First-principles data

[HISS] Cd2Hg2STe3 [Cm], (010) surface, 6.7 Å film: calculated smallest direct gap = 2.016 eV
[HSE06+D3(BJ)] BiSbSe3 [Pmn21]: calculated smallest direct gap = 1.389 eV, hole mass (harmonic mean over directions) = 0.793 m_e